DFT results

| Crystal | Symmetry | Theory | Result |
|---|---|---|---|
| Fr2TlScBr6 | Fm-3m | r2SCAN+rVV10 | field gradient Vzz (Fr) 0.00 ×10²¹ V/m²; field gradient Vzz (Tl) 0.00 ×10²¹ V/m²; field gradient Vzz (Sc) 0.00 ×10²¹ V/m²; field gradient Vzz (Br) 13.2 ×10²¹ V/m²; field gradient's asymmetry (Br) 0.00; quadrupole coupling size (Br) 98.7 MHz |
| La4AsTe2Se | P2/m | r2SCAN+rVV10 | field gradient Vzz (As) -0.65 ×10²¹ V/m²; field gradient's asymmetry (As) 0.72; quadrupole coupling size (As) 4.88 MHz; highest NQR line (As) 2.65 MHz; field gradient Vzz (Se) -0.68 ×10²¹ V/m²; field gradient's asymmetry (Se) 0.09 |
| Au2AgAl | I4/mmm | DFT (r2SCAN) | field gradient Vzz (Al) 0.18 ×10²¹ V/m²; field gradient's asymmetry (Al) 0.01; quadrupole coupling size (Al) 0.626 MHz; highest NQR line (Al) 0.188 MHz |
| AlSnF5 | Immm | DFT (r2SCAN) | field gradient Vzz (Al) -1.89 ×10²¹ V/m²; field gradient's asymmetry (Al) 0.78; quadrupole coupling size (Al) 6.71 MHz; highest NQR line (Al) 1.84 MHz; field gradient Vzz (Sn) -5.11 ×10²¹ V/m²; field gradient's asymmetry (Sn) 0.71 |
| K2TlCu2Cl6 | C2/m | r2SCAN+U+rVV10 | field gradient Vzz (K) -1.10 ×10²¹ V/m²; field gradient's asymmetry (K) 0.65; quadrupole coupling size (K) 1.61 MHz; highest NQR line (K) 0.859 MHz; field gradient Vzz (Tl) -11.6 ×10²¹ V/m²; field gradient's asymmetry (Tl) 0.30 |
| BaZnBe2O4 | P-62c | DFT (r2SCAN) | field gradient Vzz (Ba) -17.3 ×10²¹ V/m²; field gradient's asymmetry (Ba) 0.00; quadrupole coupling size (Ba) 98.6 MHz; highest NQR line (Ba) 49.3 MHz; field gradient Vzz (Zn) 21.9 ×10²¹ V/m²; field gradient's asymmetry (Zn) 0.00 |
| La2O3 | R-3 | DFT (r2SCAN) | field gradient Vzz (O) 1.82 ×10²¹ V/m²; field gradient's asymmetry (O) 0.31; quadrupole coupling size (O) 1.13 MHz; highest NQR line (O) 0.333 MHz |
| Sr2Pt2Ag | Immm | DFT (r2SCAN) | field gradient Vzz (Sr) -5.49 ×10²¹ V/m²; field gradient's asymmetry (Sr) 0.99; quadrupole coupling size (Sr) 40.5 MHz; highest NQR line (Sr) 6.17 MHz; field gradient Vzz (Ag) 13.5 ×10²¹ V/m²; field gradient's asymmetry (Ag) 0.96 |
| CsInNpSe3 | P21/m | r2SCAN+rVV10 | field gradient Vzz (Cs) 6.69 ×10²¹ V/m²; field gradient's asymmetry (Cs) 0.90; quadrupole coupling size (Cs) 0.554 MHz; highest NQR line (Cs) 0.108 MHz; field gradient Vzz (In) -7.13 ×10²¹ V/m²; field gradient's asymmetry (In) 0.38 |
| La4IrTeSe2 | P2/m | r2SCAN+rVV10 | field gradient Vzz (Te) 2.42 ×10²¹ V/m²; field gradient's asymmetry (Te) 0.60 |
| NbVO4 | I41md | r2SCAN+U | field gradient Vzz (Nb) -2.65 ×10²¹ V/m²; field gradient's asymmetry (Nb) 0.63; quadrupole coupling size (Nb) 20.5 MHz; highest NQR line (Nb) 3.30 MHz; field gradient Vzz (V) -6.60 ×10²¹ V/m²; field gradient's asymmetry (V) 0.49 |
| K3La(BO3)2 | Pnnm | DFT (r2SCAN) | field gradient Vzz (La) -2.80 ×10²¹ V/m²; field gradient's asymmetry (La) 0.33; quadrupole coupling size (La) 14.0 MHz; highest NQR line (La) 2.96 MHz; field gradient Vzz (B) 2.67 ×10²¹ V/m²; field gradient's asymmetry (B) 0.00 |
| Ba2SrTe2 | P4/mbm | r2SCAN+rVV10 | field gradient Vzz (Ba) -4.41 ×10²¹ V/m²; field gradient's asymmetry (Ba) 0.32; quadrupole coupling size (Ba) 25.2 MHz; highest NQR line (Ba) 12.8 MHz; field gradient Vzz (Sr) -5.26 ×10²¹ V/m²; field gradient's asymmetry (Sr) 0.00 |
| Y6CoTe2 | Amm2 | r2SCAN+rVV10 | field gradient Vzz (Co) 5.03 ×10²¹ V/m²; field gradient's asymmetry (Co) 0.75; quadrupole coupling size (Co) 51.1 MHz; highest NQR line (Co) 10.3 MHz; field gradient Vzz (Te) -9.96 ×10²¹ V/m²; field gradient's asymmetry (Te) 0.25 |
| Ag4Te2Se | C2/m | DFT (r2SCAN) | field gradient Vzz (Te) 51.7 ×10²¹ V/m²; field gradient's asymmetry (Te) 0.02; field gradient Vzz (Se) -14.6 ×10²¹ V/m²; field gradient's asymmetry (Se) 0.04 |
| Y3Ag2Ga | P4/mmm | DFT (r2SCAN) | field gradient Vzz (Ag) 1.24 ×10²¹ V/m²; field gradient's asymmetry (Ag) 0.00; field gradient Vzz (Ga) -3.01 ×10²¹ V/m²; field gradient's asymmetry (Ga) 0.00; quadrupole coupling size (Ga) 12.4 MHz; highest NQR line (Ga) 6.22 MHz |